First-principles data

## Sn$_3$Si [P-4m2]
DFT (PBEsol) results
highest Γ-point phonon frequency of the simulation cell: 313.2 cm⁻¹
mixing energy relative to Si and Sn in the Fd-3m structure: 102.2 meV/atom

## BiSbV$_2$O$_8$ [P422]
PET-OMAD-S (machine-learned potential) results
highest Γ-point phonon frequency of the simulation cell: 764.8 cm⁻¹

## MgGeTi2O6 [No. 146]
SevenNet-0 (machine-learned potential) results
highest Γ-point phonon frequency of the simulation cell: 645.0 cm⁻¹

## WMo$_2$S$_6$ [Cm]
PBE+D3(BJ) results
highest Γ-point phonon frequency of the simulation cell: 455.8 cm⁻¹
mixing enthalpy with respect to R3m MoS$_2$ and R3m WS$_2$: -2.243 meV/atom

## TiPbO$_3$ [R3m]
DFT (PBEsol) results
highest Γ-point phonon frequency of the simulation cell: 795.2 cm⁻¹

## Si$_2$N$_2$O [Imm2]
DFT (PBE) results
highest Γ-point phonon frequency of the simulation cell: 1048 cm⁻¹

## Ba$_2$H$_3$NO$_6$ [P-62m]
DFT (PBEsol) results
highest Γ-point phonon frequency of the simulation cell: 3666 cm⁻¹

## zinc-blende GaSb [F-43m]
WC results
highest Γ-point phonon frequency of the simulation cell: 221.3 cm⁻¹

## Nb$_2$Pb$_4$AlScO$_{12}$ [Amm2]
MACE-MPA-0 (machine-learned potential) results
highest Γ-point phonon frequency of the simulation cell: 849.2 cm⁻¹

## PdK$_2$F$_6$ [Fm-3m]
DFT (PBEsol) results
highest Γ-point phonon frequency of the simulation cell: 599.9 cm⁻¹

## CdHg3SeSTe2 [No. 8]
DFT (PBE) results
highest Γ-point phonon frequency of the simulation cell: 225.2 cm⁻¹
mixing enthalpy with respect to Cmm2 CdHg$_3$Se$_2$Te$_2$ and Cmm2 CdHg$_3$S$_2$Te$_2$: 0.767 meV/atom

## Rb$_4$SeS [P4/mmm]
DFT (PBE) results
highest Γ-point phonon frequency of the simulation cell: 148.8 cm⁻¹
mixing enthalpy with respect to Fm-3m Rb$_2$Se and Fm-3m Rb$_2$S: 2.741 meV/atom

## WMoO$_6$ [P4mm]
DFT (PBE) results
highest Γ-point phonon frequency of the simulation cell: 985.2 cm⁻¹

## SnTiCaSrO$_6$ [I-4]
rigid-ion Morse (force field) results
highest Γ-point phonon frequency of the simulation cell: 870.5 cm⁻¹

## Tl$_4$KCs$_3$O$_4$ [P1]
r2SCAN meta-GGA results
highest Γ-point phonon frequency of the simulation cell: 371.2 cm⁻¹
mixing enthalpy with respect to C2/m KTlO and C2/m CsTlO: 9.257 meV/atom

## Zn$_4$SO$_3$ [P-43m]
MACE-MPA-0 (machine-learned potential) results
highest Γ-point phonon frequency of the simulation cell: 416.8 cm⁻¹
mixing enthalpy with respect to F-43m ZnO and F-43m ZnS: 60.44 meV/atom